NiPdAl2 (P4/mmm, #123) / r²SCAN / bulk modulus: 174 GPa
Ba4AuBi2As2 (C2/m) / r²SCAN+rVV10 / interband ε2 (3 eV): 12 / interband ε2 (5 eV): 7.1
Sc4Pd2CuIn (R-3m, #166) / r²SCAN / permittivity at 633 nm (ε1): -0.78 / permittivity at 633 nm (ε2): 7.6
ScHfCo4 (F-43m, #216) / r²SCAN / mean Bader charge (Sc): 1.48 e / mean Bader charge (Hf): 1.39 e / mean Bader charge (Co): -0.72 e
silicon monoselenide (C2, #5) / r²SCAN+rVV10 / permittivity at 633 nm (ε1): 7.5 / permittivity at 633 nm (ε2): 1.0
PbCeBr6 (R-3) / r²SCAN+rVV10 / mean Bader basin volume (Pb): 25.1 Å³ / mean Bader basin volume (Ce): 18.9 Å³ / mean Bader basin volume (Br): 38.5 Å³
SrMnO3 (P63mc) / r²SCAN+U shifted to the HSE06 gap / onset of direct absorption at 1 per μm: 4.29 eV / calculated onset above band gap: 0.39 eV / onset of direct absorption at 10 per μm: 4.54 eV / direct absorption at 589 nm: 0.00 per μm / efficiency of an ideal solar cell 0.5 μm thick by direct absorption: 0.0 %
Ti8ON3 (C2/m, #12) / r²SCAN / interband ε2 (0.5 eV): 15 / interband ε2 (0.75 eV): 27 / interband ε2 (1 eV): 29 / interband ε2 (1.25 eV): 23 / interband ε2 (1.5 eV): 22 / interband ε2 (2 eV): 20
La3IrZn (Fmmm, #69) / r²SCAN / states at the Fermi level per eV per atom of its element (La 5d): 0.89 / states at the Fermi level per eV per atom of its element (La 4f): 0.11 / states at the Fermi level per eV per atom of its element (Ir 5d): 0.39 / states at the Fermi level per eV per atom of its element (Zn 3d): 0.013
Ta5Nb6Mo (Cmmm, #65) / r²SCAN / width of hyperbolic range: 0.00 eV / mean interband ε2 from 800 to 2500 nm: 20
MgTi3Pd12 (P4/mmm, #123) / r²SCAN / reflectance (450 nm): 61 % / reflectance (550 nm): 64 % / reflectance (633 nm): 69 % / reflectance (650 nm): 69 %
IrCuZn2 (Cmmm) / r²SCAN / resistivity times mean free path along worst axis: 18.6 ×10⁻¹⁶ Ω m²